DFT-r2SCAN run on Ti2Ni-type Hf2Pt finished: cohesive energy with SOC = 6.59 eV per atom
r²SCAN+rVV10 run on Sr2SnBi2 [Immm] finished: ΔEf = -0.8 eV per atom